1. Ca2CuF8 [C2/m]: LC-ωPBE maximum atom-resolved spin moment 0.533 μB
2. Y3FeInS7 (yttrium iron indium sulfide) [P63], on the lattice of La3FeInS7: HSE06 hybrid DFT magnetic moment per atom 0.33 μB/atom
3. Pb2GeO4 [I4/mmm]: HSE06 hybrid DFT strong-absorption onset (α = 10 μm⁻¹) 3.647 eV, R at 589 nm 17.26 %, real part of the complex refractive index at 589 nm 2.421, optical constant k at λ = 589 nm 0.000, real part of the complex refractive index at 193 nm 2.580, optical constant k at λ = 193 nm 1.095
4. carbon disulphide [Pbcn]: rVV10 theoretical Eg 2.51 eV
5. intermetallic BaRh2Sn [P63/mmc], -3% biaxial strain in the (10-10) plane: v2-sregTM density of states within about 0.2 eV of the Fermi energy 0.632 states/eV per atom
6. UAg2Si2 (uranium silver silicide) [P4/nmm]: HSE06 hybrid DFT theoretical Eg 0.00 eV
7. AlWTiHf2N5 [Imm2], -1% uniaxial strain along [010]: r2SCAN meta-GGA cell volume per atom 10.2 Å3/atom
8. Ba2MnMoO6 (barium manganese molybdenum oxide) [P4/mmm]: DFT (PBEsol) (remark: doubtful) spin polarization P close to the Fermi level -7.21 %
9. AuScO2 (gold scandium oxide) [R-3m]: mBJ electron effective mass m* 0.69 m₀
10. InAlS2 [R-3m]: SevenNet-0 (machine-learned potential) B0 51 GPa
11. Sr2Pd4As3Pb [P-4m2]: MS-B86bl cell volume per atom 21.1 Å3/atom
12. intermetallic ScNi4Zn [F-43m], +1.5% biaxial strain in the (001) plane: HISS density of states within about 0.2 eV of the Fermi energy 0.374 states/eV per atom, elastic strain energy 3.823 meV atom⁻¹, average of the two in-plane principal stresses (tension taken as positive) 3.170 GPa
13. intermetallic LiHfPd2 [Fm-3m]: BLYP c44 18.69 GPa, Poisson's ratio (Voigt–Reuss–Hill average) 0.424
14. Rb4PtAs2 (rubidium platinum arsenide) [R-3m], at 3 GPa: DFT-LDA density of states within about 0.2 eV of the Fermi energy 0.796 states/eV per atom
15. Sr2ZrIrO6 (strontium zirconium iridium oxide) [C2/m], at 2 GPa: HSE06 hybrid DFT magnetic moment per atom 0.10 μB/atom
16. Na2MnSiSe4 [P-4], -0.5% biaxial strain in the (100) plane: DFT (PBEsol) magnetic moment per atom 0.00 μB/atom
17. Fe2CoGe [F-43m]: MS-B86bl density of states within about 0.2 eV of the Fermi energy 0.407 states/eV per atom, mean carrier speed at the Fermi energy 4.186 10⁵ m/s, spin polarization P close to the Fermi level 42.84 %, maximum atom-resolved spin moment 2.701 μB
18. YSc2SnC (yttrium scandium tin carbide) [P4/mmm]: vdW-DF2 density of states within about 0.2 eV of the Fermi energy 0.557 states/eV per atom, shear modulus (VRH average) 62.12 GPa, Hill Young's modulus EH 149.4 GPa, c11 177.0 GPa, c12 46.38 GPa, c13 33.88 GPa
19. Hf3PtSe8 (hafnium platinum selenide) [P1]: HSE06+D3 lattice constant a 7.343 Å, lattice parameter b 7.357 Å, lattice parameter c 11.55 Å, calculated density 7.645 g/cm3, avg. NN distance rNN 2.579 Å, minimum distance from Se to its nearest neighbors 2.515 Å
20. CoWAs2 [P63/mmc]: rSCAN (remark: doubtful: it includes the strain energy of another functional's geometry) formation energy -0.10 eV per atom
21. intermetallic Mg3Pt2Sn4 [C2/m]: TPSS (remark: doubtful: it includes the strain energy of another functional's geometry) formation energy -0.37 eV per atom
22. IrGeTe4 [P2/m]: HSE06 hybrid DFT density of states within about 0.2 eV of the Fermi energy 0.307 states/eV per atom
23. intermetallic CoAgInBi [Pmn21], -0.75% uniaxial strain along [100]: r2SCAN meta-GGA distance from indium to the furthest atom in its first coordination sphere 2.821 Å, ⟨ε⊥⟩ 0.323 %
24. RhCoRu2Ni2 [Cm]: HSE06 hybrid DFT theoretical Eg 0.00 eV